Within DFT (PBE), B₂AlSb₃ (Imm2) is found to have a volume per atom of 21.8 Å³ per atom.
Within PW91, WNbTa₂Se₈ (P2/m) is found to have a formation energy per atom of -0.49 eV/atom.
Cs2O (R-3m) (-3% biaxial strain in the (0001) plane) was studied in DFT (PBE) (remark: doubtful), where its static dielectric constant equals 11.8.
Cd₅ZnTe₆ (P31m) (biaxial ε∥ = -2%, (0001) plane) was studied in PET-MAD-S 1.6 (machine-learned potential), where its strain energy Es equals 6.266 meV per atom and its average in-plane stress (tensile positive) equals -1.489 GPa.